crystal, functional, remark, adatom migration barrier for hopping in the most favourable direction [eV]
Mo adatom on pseudomorphic 2 ML Co/Cu(111), GGA-PBEsol, not checked against measurements; the added element's arrangement is assumed, 0.423
a single Mo adatom on Ru(0001) with a quarter monolayer of S, RPBE, not checked against measurements; the added element's arrangement is assumed, 0.824